Calculated properties

Rb5AuO2Te (P4/mmm) / r2SCAN meta-GGA / elastic stiffness constant C44: 7.14 GPa / Hill-averaged Poisson ratio: 0.300 / polycrystalline longitudinal sound velocity: 2.911 km/s / shear sound speed (polycrystalline): 1.555 km/s / Debye temperature (elastic): 159.8 K